Simulation summary

When tetrakis(ethylmethylamido)hafnium adsorbed on a full inhibitor layer of aniline (bound by aniline → C6H6N* + ½ H2; 2.7 per nm²) on pristine W(110) (1.48 nm² cell) is calculated with transition-state theory on r2SCAN+rVV10 (remark: not checked against measurements; with estimated vibrations), the activation energy for molecular desorption from the Arrhenius equation at 250 °C is 0.92 eV, the log₁₀ of the Arrhenius prefactor for desorption of the intact molecule, in s⁻¹, at 250 °C is 20.4, the log10 of the molecular desorption rate constant in s⁻¹ at 150 °C is 9.4, the log10 of the molecular desorption rate constant in s⁻¹ at 250 °C is 11.6 and the log10 of the molecular desorption rate constant in s⁻¹ at 350 °C is 13.0.
We ran transition-state theory on ωB97M-V//r2SCAN+rVV10 on Si3H8 adsorbed on amorphous HfO2 with 6.7 OH per nm² (1.19 nm² cell) (remark: not checked against measurements; one patch of a glass that a learned potential made) and found that its activation energy for molecular desorption from the Arrhenius equation at 250 °C is 0.77 eV, its log10 of the molecular desorption rate constant in s⁻¹ at 150 °C is 7.8, its log10 of the molecular desorption rate constant in s⁻¹ at 250 °C is 9.6, its log10 of the molecular desorption rate constant in s⁻¹ at 350 °C is 10.8 and its log10 of the molecular desorption rate constant in s⁻¹ at 450 °C is 11.6.
We ran transition-state theory on rev-vdW-DF2//r2SCAN+rVV10 on RuO4 adsorbed on bare Ru(10-10) (0.92 nm² cell) (remark: this method missed its lab check on desorption; a bond of the adsorbed molecule is much longer than in the gas; its electronic state is in doubt; r2SCAN+rVV10's magnetism here may be an artefact) and found that its activation energy for molecular desorption from the Arrhenius equation at 250 °C is 7.08 eV, its log10 of the molecular desorption rate constant in s⁻¹ at 150 °C is -66.5, its log10 of the molecular desorption rate constant in s⁻¹ at 250 °C is -50.3, its log10 of the molecular desorption rate constant in s⁻¹ at 350 °C is -39.4 and its log10 of the molecular desorption rate constant in s⁻¹ at 450 °C is -31.5.
When (cyclopentadienyl)tris(dimethylamido)hafnium adsorbed on a full inhibitor layer of octylphosphonic acid (bound by OctPO3H2 + OH* → PC8H18O3* + H2O; 4.1 per nm²), less one molecule per cell, on a-SiO2 (4.1 OH/nm²) (1.45 nm² cell) is calculated with transition-state theory on ωB97M-V//r2SCAN+rVV10 (remark: not checked against measurements; one patch of a glass that a learned potential made; the reference layer relaxed to a lower form; the slab has a lower form; with estimated vibrations), the activation energy for molecular desorption from the Arrhenius equation at 250 °C is 0.90 eV, the log10 of the molecular desorption rate constant in s⁻¹ at 150 °C is 8.4, the log10 of the molecular desorption rate constant in s⁻¹ at 250 °C is 10.5 and the log10 of the molecular desorption rate constant in s⁻¹ at 350 °C is 11.8.
We ran transition-state theory on optB88-vdW//r2SCAN+rVV10 on tricarbonyl(trimethylenemethane)ruthenium adsorbed on a full inhibitor layer of diethyl disulfide (bound by Et2S2 → 2 C2H5S*; 2.8 per nm²), less one molecule per cell, on bare TiN(100) (1.78 nm² cell) (remark: not checked against measurements; with estimated vibrations) and found that its activation energy for molecular desorption from the Arrhenius equation at 250 °C is 0.88 eV, its log10 of the molecular desorption rate constant in s⁻¹ at 150 °C is 6.9, its log10 of the molecular desorption rate constant in s⁻¹ at 250 °C is 9.0 and its log10 of the molecular desorption rate constant in s⁻¹ at 350 °C is 10.3.